Simulation summary

Within r2SCAN, barium chlorate (Ba(ClO₃)₂) [No. 43] is found to have an elastic constant (C11) of 48.7 GPa, an elastic constant (C12) of 22.5 GPa, an elastic constant (C13) of 24.7 GPa, an elastic constant (C22) of 62.2 GPa, an elastic constant (C23) of 26.2 GPa and an elastic constant (C33) of 37.5 GPa.
BaF₁₂V₂ [No. 5] was studied in r²SCAN+rVV10 and r²SCAN, where its elastic constant (C46) equals -0.4 GPa.
Within r2SCAN, Bi₄La₂O₉ [No. 5] is found to have an elastic constant (C46) of 5.8 GPa.
BaYSi4N7 [P63mc] was studied in r2SCAN, where its elastic constant (C11) equals 335 GPa, its elastic constant (C12) equals 109 GPa, its elastic constant (C13) equals 98.0 GPa, its elastic constant (C33) equals 364 GPa and its elastic constant (C44) equals 114 GPa.
Within r²SCAN+rVV10 and r²SCAN, As₂CaSrZn [No. 36] is found to have an elastic constant (C11) of 123 GPa, an elastic constant (C12) of 39.2 GPa, an elastic constant (C13) of 29.1 GPa, an elastic constant (C22) of 94.1 GPa, an elastic constant (C23) of 34.6 GPa and an elastic constant (C33) of 59.7 GPa.
Bi₂OS₂ [No. 36] was studied in r2SCAN, where its elastic constant (C11) equals 111 GPa, its elastic constant (C12) equals 32.7 GPa, its elastic constant (C13) equals 27.1 GPa, its elastic constant (C22) equals 69.2 GPa, its elastic constant (C23) equals 42.5 GPa and its elastic constant (C33) equals 52.2 GPa.
Within r2SCAN, aluminium monoxycarbide (Al₂CO) [No. 33] is found to have an elastic constant (C44) of 87.4 GPa, an elastic constant (C55) of 93.7 GPa and an elastic constant (C66) of 77.9 GPa.
Within r²SCAN+rVV10 and r²SCAN, Al₂SeTe₂ [No. 44] is found to have an elastic constant (C11) of 76.2 GPa, an elastic constant (C12) of 5.6 GPa, an elastic constant (C13) of 17.2 GPa, an elastic constant (C22) of 82.5 GPa, an elastic constant (C23) of 18.5 GPa and an elastic constant (C33) of 37.6 GPa.
Within r²SCAN+rVV10 and r²SCAN, BiHO₆Se₂ [No. 36] is found to have an elastic constant (C44) of 2.3 GPa, an elastic constant (C55) of 0.9 GPa and an elastic constant (C66) of 12.1 GPa.
BN₄PSi [No. 146] was studied in r2SCAN, where its elastic constant (C11) equals 474 GPa, its elastic constant (C12) equals 119 GPa, its elastic constant (C13) equals 113 GPa, its elastic constant (C33) equals 379 GPa, its elastic constant (C44) equals 39.8 GPa and its elastic constant (C14) equals -6.6 GPa.
Within r2SCAN, RbCa(CO3)F [P-62m] is found to have an elastic constant (C11) of 104 GPa, an elastic constant (C12) of 44.8 GPa, an elastic constant (C13) of 22.9 GPa, an elastic constant (C33) of 109 GPa and an elastic constant (C44) of 16.2 GPa.
GaLaSe₂ [No. 6] was studied in r²SCAN+rVV10 and r²SCAN, where its elastic constant (C46) equals -0.2 GPa.